Calculated properties

monoclinic Te2O2SeS (space group Pm); SCAN0 (remark: doubtful: it includes the strain energy of another functional's geometry); energy relative to the composition-weighted average of TeOSe and TeOS in their P21/m forms: 2.735 meV per atom
Te4O4SeS3 (space group Cm); SCAN0 (remark: doubtful: it includes the strain energy of another functional's geometry); energy relative to the composition-weighted average of TeOSe and TeOS in their P21/m forms: -2.273 meV per atom